PBE+D3(BJ) gives rhombohedral TaSbMo2O11 (R3m) (remark: doubtful) an average electron effective mass of 1.57 m₀.